Simulation summary

(100)-oriented tetragonal BaMn2PAs surface in I4mm, film thickness 5.7 Å by optB88-vdW -> near-Fermi-level density of states (DOS, window half-width ≈ 0.2 eV) 0.679 states/eV per atom, spin polarisation of the electronic states near the Fermi level -26.79 %, maximum site-projected spin moment 2.950 Bohr magnetons
orthorhombic Rb3TaS2Se2 in Fmm2 by DFT (r2SCAN) -> hole conductivity effective mass (directional harmonic mean) 1.423 m_0, arithmetic mean of the Voigt and Reuss shear moduli 6.80 GPa, Hill Young's modulus E_H 17.93 GPa, isotropic Poisson ratio (VRH) 0.318, longitudinal acoustic velocity (polycrystalline average) 2.547 km s⁻¹, v_t (polycrystal) 1.316 km s⁻¹
(11-20)-oriented hexagonal La2RhAs2 surface in P63/mmc, film thickness 8.5 Å by HSE12 -> work function Φ 3.69 eV
tetragonal BaGa3Si in I4mm, neutral Ba_i center, periodic cell with 45 atoms by DFT-PBEsol -> near-Fermi-level density of states (DOS, window half-width ≈ 0.4 eV) 0.339 states/eV per atom
trigonal TiMnTe4 in P-3m1, Sn_Ti center, 1 in every 4 substituted by HSEsol (remark: doubtful) -> net spin magnetization integrated over the cell 13.49 Bohr magnetons
(11-20)-oriented rhombohedral SrCaRhGa surface in R3m, film thickness 10.6 Å by DFT (r2SCAN) -> calculated bandgap energy 0.00 eV
rhombohedral SnZrO3 in R-3, nanosheet, 3 ML by hybrid DFT (HSE06) -> calculated lowest direct bandgap 3.926 eV
W2V2S5Te3 in Pm by DFT (r2SCAN) (remark: doubtful: it includes the strain energy of another functional's geometry) -> formation enthalpy -0.67 eV/atom